DFT results

We ran transition-state theory on r2SCAN+rVV10 on the etch step (*O)SiF3 + ClF3(g) → *OClF2 + SiF4(g) (ClF3 breaking the last Si-O back bond; once the site has reacted with 1 HF) on α-quartz SiO2(0001) surface with 9.7 geminal OH groups per nm² (1.44 nm² surface cell) (remark: this method missed its lab check on barriers; a lower path may exist) and found that its log₁₀[r(1 Torr, 25 °C)/s⁻¹] for reaction from the gas phase (r per free site) is -12.1, its log₁₀[r(1 Torr, 250 °C)/s⁻¹] for reaction from the gas phase (r per free site) is -7.1, its log₁₀[r(1 Torr, 600 °C)/s⁻¹] for reaction from the gas phase (r per free site) is -4.3, its log10 k (k in s⁻¹, reaction from the adsorbed state, 25 °C) is -8.8, its log10 k (k in s⁻¹, reaction from the adsorbed state, 250 °C) is -0.6 and its log10 k (k in s⁻¹, reaction from the adsorbed state, 600 °C) is 3.8.

We ran r2SCAN+rVV10 on a single Ag adatom at an A step (with a square microfacet) of Al(111) (remark: this method missed its lab check on metal adatoms) and found that its ΔE_ads at the bottom of the step, from the free atom (negative for exothermic adsorption) is -3.151 eV.

When a layer of atomic hydrogen on the (100) surface of rhodium (H areal density 15.5 atoms nm⁻²) is calculated with BEEF-vdW on rescaled rev-vdW-DF2 geometries (remark: the same calculation in rev-vdW-DF2 missed its lab check on pure metals), the average adsorption energy per H atom with respect to ½ H2(g), negative for exothermic adsorption is -0.25 eV.

We ran r2SCAN ΔSCF on Pd on Mg's site in MgO [Fm-3m] (charge +2, atom: Mg with 6 O at 2.06 to 2.14 Å, 3.0 Å from the defect) (remark: such values missed their lab check, which had only other elements; the frozen core may make Mg's shifts 10 to 20% too large) and found that its Mg 2p XPS chemical shift relative to the defect-free host is 0.78 eV, its initial-state term of ΔE_B(Mg 2p) (defective minus perfect crystal) is 0.82 eV and its final-state contribution to the Mg 2p core-level shift relative to the perfect crystal is -0.04 eV.